DFT results

Formula; Space group; Case; Method; Calculated direct gap Eg,dir [eV]; observed
CGeSi2; I-42d, no. 122; (001) in-plane biaxial strain of +1%; DFT-LDA; 0.324; -
MgO2Sn; I4mm, no. 107; -; GW (G0W0@PBE); 3.214; -
bromine trifluoride; Cmc21, no. 36; +3% axial strain in the [001] direction; GW (G0W0@PBEsol); 5.739; -
AgClInP; P3m1, no. 156; (10-10) plane strained biaxially by +4.5%, remaining dimensions unchanged; HSE06@PBE; 1.202; -
GeSi3; Pmn21, no. 31; (001) in-plane biaxial strain of +0.75%; DFT-LDA; 0.458; -
I2O6Zn; P21, no. 4; (001) in-plane biaxial strain of -1.5%; PBE0@PBE; 5.582; -
Na2NbO6Ta; R-3, no. 148; -2% axial strain in the [0001] direction; r²SCAN+rVV10; 2.698; -
Ge3Si13; Cm, no. 8; -; rev-vdW-DF2; 0.579; -
potassium selenide; P63/mmc, no. 194; -; HSE06@PBE; 2.966; -
B1 silver chloride; -; -; PW91; 3.179; smallest direct gap 5.15 eV (single crystal, direct transition at zone centre)
AlGaSb2; P3m1, no. 156; -; HSE06@PBE; 0.730; -
gold(I) bromide; I41/amd, no. 141; under an applied pressure of 2 GPa; AM05; 1.422; -